DFT results

| Formula | System | Theory | Remark | Result |
|---|---|---|---|---|
| a-SiO2 with an OH site density of 4.1 sites/nm² | reaction [C2H2O2]H* + RuO4 → [C2H2O2]ORuO2(OH)* at a full inhibitor layer of acetic acid (bound by AcOH + OH* → C2H3O2* + H2O; 3.4 per nm²), 1.45 nm² slab cell, gas phase at 10 Pa | transition-state theory on HSE06-D3(BJ)//r²SCAN+rVV10 | not checked against measurements; one patch of a glass that a learned potential made; the slab has a lower form; with estimated vibrations | log₁₀ of the net reaction rate per surface site (s⁻¹) at 150 °C, side reactions ignored -10.6; log₁₀ of the net reaction rate per surface site (s⁻¹) at 250 °C, side reactions ignored -8.6; log₁₀ of the net reaction rate per surface site (s⁻¹) at 350 °C, side reactions ignored -7.2 |
| non-crystalline Si3N4 with 4.3 surface NH2 and 4.3 surface NH per square nanometer | reaction [C4H8O]* + Mo(CO)6 → [C4H8O]Mo(CO)5* + CO at a full inhibitor layer of butanal (bound by butanal → C4H8O*; 0.9 per nm²), 1.16 nm² slab cell, gas phase at 10 Pa | transition-state theory on ωB97M-V//r²SCAN+rVV10 | not checked against measurements; a higher saddle may lie on the way; from a constrained structure, not a true saddle; its edge-sharing tetrahedra may be unusually reactive; one patch of a glass that a learned potential made; the separated products may be too high; the slab has a lower form; with estimated vibrations | log₁₀ of the net reaction rate per surface site (s⁻¹) at 150 °C, side reactions ignored -24.5; log₁₀ of the net reaction rate per surface site (s⁻¹) at 250 °C, side reactions ignored -19.9; log₁₀ of the net reaction rate per surface site (s⁻¹) at 350 °C, side reactions ignored -16.7 |
| a-Al2O3 with an OH site density of 7.2 sites/nm² | reaction O-H* + Ru(tmm)(CO)3 → O-Ru(CO)3(tmm·H)* (Ru(tmm)(CO)3 = tricarbonyl(trimethylenemethane)ruthenium) at a full inhibitor layer of butylphosphonic acid (bound by BuPO3H2 + OH* → PC4H10O3* + H2O; 5.4 per nm²), 1.11 nm² slab cell, gas phase at 10 Pa | transition-state theory on ωB97M-V//r²SCAN+rVV10 | not checked against measurements; a structure isn't fully relaxed; from a constrained structure, not a true saddle; one patch of a glass that a learned potential made; the final products' energy is unknown; the reference layer relaxed to a lower form; the slab has a lower form; with estimated vibrations | log₁₀ of the net reaction rate per surface site (s⁻¹) at 150 °C, side reactions ignored -157.5; log₁₀ of the net reaction rate per surface site (s⁻¹) at 250 °C, side reactions ignored -127.7; log₁₀ of the net reaction rate per surface site (s⁻¹) at 350 °C, side reactions ignored -107.5 |
| pristine (100) surface of TiN | reaction [C4H10N]* + MoO2Cl2 → Cl* + [C4H10N]MoO2Cl* at a full inhibitor layer of butylamine (bound by BuNH2 → C4H10N* + ½ H2; 5.6 per nm²), 1.78 nm² slab cell, gas phase at 10 Pa | transition-state theory on rev-vdW-DF2//r²SCAN+rVV10 | not checked against measurements; from a constrained structure, not a true saddle; the top may be a constrained point on the way into the layer; with estimated vibrations | log₁₀ of the net reaction rate per surface site (s⁻¹) at 250 °C, side reactions ignored -2.4; log₁₀ of the net reaction rate per surface site (s⁻¹) at 400 °C, side reactions ignored -1.9; log₁₀ of the net reaction rate per surface site (s⁻¹) at 550 °C, side reactions ignored -1.6 |
| bare W(110) | reaction MoCl5 → MoCl4* + Cl* at a full inhibitor layer of thiophene (bound by thiophene → C4H4S*; 2.7 per nm²), 1.48 nm² cell, gas at 10 Pa | transition-state theory on optB88-vdW//r²SCAN+rVV10 | not checked against measurements; from a constrained structure, not a true saddle; the adsorbed precursor is ionized, so this holds only at about one per cell; the product can fall back, so it assumes a further step that takes 1 s; with estimated vibrations | log₁₀ of the net reaction rate per surface site (s⁻¹) at 250 °C, side reactions ignored -1.5; log₁₀ of the net reaction rate per surface site (s⁻¹) at 400 °C, side reactions ignored -2.4; log₁₀ of the net reaction rate per surface site (s⁻¹) at 550 °C, side reactions ignored -4.4 |
| a-TiO2 with an OH site density of 4.1 sites/nm² | reaction O-H* + Ru(tmm)(CO)3 → O-Ru(CO)3(tmm·H)* (Ru(tmm)(CO)3 = tricarbonyl(trimethylenemethane)ruthenium) at a full inhibitor layer of bis(dimethylamino)dimethylsilane (bound by SiMe2(NMe2)2 + H* → SiC4H12N* + C2H7N; 2.0 per nm²), less one molecule per cell,, 1.46 nm² slab cell, gas phase at 10 Pa | transition-state theory on rev-vdW-DF2//r²SCAN+rVV10 | not checked against measurements; one patch of a glass that a learned potential made; the product can fall back, so it assumes a further step that takes 1 s; with estimated vibrations | log₁₀ of the net reaction rate per surface site (s⁻¹) at 150 °C, side reactions ignored -8.1; log₁₀ of the net reaction rate per surface site (s⁻¹) at 250 °C, side reactions ignored -9.2; log₁₀ of the net reaction rate per surface site (s⁻¹) at 350 °C, side reactions ignored -9.9 |
| bare Ru(0001) | reaction HfCp2Cl2 → C10H9Cl2Hf* + H* (by C-H scission; HfCp2Cl2 = dichlorobis(cyclopentadienyl)hafnium) at a full inhibitor layer of acetylacetone (enol) (bound by Hacac → C5H7O2* + ½ H2; 2.5 per nm²), less one molecule per cell,, 1.57 nm² cell, gas at 10 Pa | transition-state theory on optB88-vdW//r²SCAN+rVV10 | not checked against measurements; assumes that the H is carried off; with estimated vibrations | log₁₀ of the net reaction rate per surface site (s⁻¹) at 150 °C, side reactions ignored 1.0; log₁₀ of the net reaction rate per surface site (s⁻¹) at 250 °C, side reactions ignored 0.7; log₁₀ of the net reaction rate per surface site (s⁻¹) at 350 °C, side reactions ignored 0.4 |
| NH2/OH/NH-terminated amorphous Si2N2O (1.7, 3.4 and 3.4 groups/nm², respectively) | reaction O-H* + HfCl4 → O-HfCl3* + HCl at a full inhibitor layer of (dimethylamino)trimethylsilane (bound by SiMe3(NMe2) + H* → SiC3H9* + C2H7N; 2.5 per nm²), 1.18 nm² slab cell, gas phase at 10 Pa | transition-state theory on HSE06-D3(BJ)//r²SCAN+rVV10 | not checked against measurements; from a constrained structure, not a true saddle; its edge-sharing tetrahedra may be unusually reactive; one patch of a glass that a learned potential made; the slab has a lower form; with estimated vibrations | log₁₀ of the net reaction rate per surface site (s⁻¹) at 150 °C, side reactions ignored -19.9; log₁₀ of the net reaction rate per surface site (s⁻¹) at 250 °C, side reactions ignored -16.4; log₁₀ of the net reaction rate per surface site (s⁻¹) at 350 °C, side reactions ignored -14.0 |
| clean copper (111) surface | reaction [C4H9S]* + Hf(MeCp)2Me(OMe) → Me* + [C4H9S]Hf(MeCp)2(OMe)* (Hf(MeCp)2Me(OMe) = methoxo(methyl)bis(methylcyclopentadienyl)hafnium) at a full inhibitor layer of butanethiol (bound by BuSH → C4H9S* + ½ H2; 6.1 per nm²), 1.48 nm² slab cell, gas phase at 10 Pa | transition-state theory on rev-vdW-DF2//r²SCAN+rVV10 | not checked against measurements; a higher saddle may lie on the way; a product has no bond to the surface, and might desorb; a surface atom is drawn up, over an unknown barrier; an inhibitor lifts off the surface, over an unknown barrier; from a constrained structure, not a true saddle; includes a rearrangement of the surface; the product can fall back, so it assumes a further step that takes 1 s; the top may be a constrained point on the way into the layer; with estimated vibrations | log₁₀ of the net reaction rate per surface site (s⁻¹) at 150 °C, side reactions ignored -27.4; log₁₀ of the net reaction rate per surface site (s⁻¹) at 250 °C, side reactions ignored -25.1; log₁₀ of the net reaction rate per surface site (s⁻¹) at 350 °C, side reactions ignored -23.5 |
| clean cobalt (0001) surface | reaction Ru(EtCp)2 → Ru(EtCp)* + EtCp* (Ru(EtCp)2 = bis(ethylcyclopentadienyl)ruthenium) at a full inhibitor layer of 3-hexyne (bound by hexyne → C6H9* + ½ H2; 3.4 per nm²), 1.47 nm² slab cell, gas phase at 10 Pa | transition-state theory on r²SCAN+rVV10 | not checked against measurements; a surface atom is drawn up, over an unknown barrier; from a constrained structure, not a true saddle; the final products' energy is unknown; with estimated vibrations | log₁₀ of the net reaction rate per surface site (s⁻¹) at 150 °C, side reactions ignored -66.9; log₁₀ of the net reaction rate per surface site (s⁻¹) at 250 °C, side reactions ignored -54.4; log₁₀ of the net reaction rate per surface site (s⁻¹) at 350 °C, side reactions ignored -45.8 |
| a-HfO2 with an OH site density of 6.7 sites/nm² | reaction C3H9OSi* + H* → C3H10OSi at a full inhibitor layer of (diethylamino)trimethylsilane (bound by SiMe3(NEt2) + H* → SiC3H9* + C4H11N; 2.5 per nm²), 1.19 nm² supercell | transition-state theory on HSE06-D3(BJ)//r²SCAN+rVV10 | r2SCAN+rVV10 missed its lab check on layers' densities and losses; one patch of a glass that a learned potential made; the loss may only thin the layer | log₁₀ of the net reaction rate per surface site (s⁻¹) at 150 °C, side reactions ignored -4.7; log₁₀ of the net reaction rate per surface site (s⁻¹) at 250 °C, side reactions ignored -0.1; log₁₀ of the net reaction rate per surface site (s⁻¹) at 350 °C, side reactions ignored 3.0; log₁₀ of the net reaction rate per surface site (s⁻¹) at 450 °C, side reactions ignored 5.0 |
| a-Ta2O5 with an OH site density of 4.7 sites/nm² | reaction MoCl5 → MoCl4* + Cl* (with one of the surface's O pulled off it and onto the Mo in the product's settled form), 1.27 nm² slab cell, gas phase at 10 Pa | transition-state theory on optB88-vdW//r²SCAN+rVV10 | r2SCAN+rVV10 missed its lab check on sticking probabilities; a higher saddle may lie on the way; an upper limit; includes a surface proton's move; no saddle was found; one patch of a glass that a learned potential made; other bonds change too; the slab has a lower form | log₁₀ of the net reaction rate per surface site (s⁻¹) at 150 °C, side reactions ignored 4.2; log₁₀ of the net reaction rate per surface site (s⁻¹) at 250 °C, side reactions ignored 4.1; log₁₀ of the net reaction rate per surface site (s⁻¹) at 350 °C, side reactions ignored 4.1; log₁₀ of the net reaction rate per surface site (s⁻¹) at 450 °C, side reactions ignored 3.7 |